optB86b-vdW predicts that a parallel bilayer of H-WTe2 on GaS in AbbA AbA stacking (sites labeled bottom to top, uppercase for anions and lowercase for cations, strained to the same lattice parameter) (remark: not checked against measurements; sensitive to the choice of valence shells) has an energy relative to AbbA BcB stacking of 62.27 meV per unit cell and a vertical distance between the nearest atomic planes of adjacent layers of 3.947 Å.